Simulation summary

Within PBE+D3(BJ), ZnHgI4 (space group P-4m2) (under biaxial strain of -1.2% in the (001) plane) is found to have a calculated E_gap of 1.56 eV.
Within PBEsol, Ag5AuIn2 (space group C222) (+1.6% [010] uniaxial strain, lateral dimensions fixed) is found to have a calculated E_gap of 0.00 eV.
SnSiO4 (space group Cmmm) was studied in PBE0, where its calculated E_gap equals 4.36 eV.
Ti2HfMoSi4 (space group Pmm2) (under 6 GPa) was studied in LAK, where its calculated E_gap equals 0.00 eV.